First-principles data

C₄H₈Cl₄NOP (No. 14) was studied in r2SCAN+rVV10, where its field gradient Vzz (N) equals -11.1 ×10²¹ V/m², its field gradient's asymmetry (N) equals 0.05, its quadrupole coupling size (N) equals 5.47 MHz and its highest NQR line (N) equals 4.17 MHz.